First-principles data

Nb2CuSn (space group P4/mmm); HSE06 hybrid DFT (remark: doubtful); mean Fermi velocity ⟨vF⟩: 5.503 10⁵ m/s
Co4As3PSeS3 (space group R3); DFT (PBEsol); C33: 292.0 GPa; C44: 138.4 GPa; highest Γ-point phonon frequency of the simulation cell: 399.8 cm⁻¹; mixing energy relative to Co4P4SeS3 and Co4As4SeS3 in the R3 structure: -3.170 meV/atom; Hill-averaged Poisson ratio: 0.199; longitudinal wave speed cL in a polycrystal: 6.940 km s⁻¹
ordered RbLiZn0.5Cd0.5Se2 (space group C222); PBEsol+D3(BJ); lowest q = 0 optical phonon frequency ν_opt (minus sign if imaginary): 59.11 cm⁻¹
V2CdCl6 (space group C2/m); SOGGA (remark: not the ground state); net magnetic moment μ: 0.67 μB/atom
BaMnSb (space group P4/nmm); DFT (PBEsol) (remark: not the ground state); lowest q = 0 optical phonon frequency ν_opt (minus sign if imaginary): 37.73 cm⁻¹
CoAgSn4 (space group P4/mmm); LAK; volume per atom: 24.3 Å³/atom
EuSi2 (space group I4/mmm); r2SCAN meta-GGA; formation energy per atom: -0.08 eV atom⁻¹
BeCd3Te3S (space group Cm); DFT (PBEsol); calculated Eg: 1.00 eV
IrPtCuAl (space group Pmmm); HSE06 hybrid DFT; formation energy per atom: -0.63 eV atom⁻¹
ordered Cd0.25Hg0.5Zn0.25Te (space group P-4m2), under biaxial strain of +2% in the (110) plane; PET-OMat-S (machine-learned potential); volume per atom: 35.3 Å³/atom
Ti2ZnCl4 (space group C2/m), at 2 GPa; DFT-LDA; volume per atom: 19.8 Å³/atom
Zr2CuZn (space group P4/mmm); HSE12s; near-Fermi-level density of states (DOS, window half-width ≈ 0.2 eV): 0.887 states/eV per atom; mean Fermi velocity ⟨vF⟩: 2.767 10⁵ m/s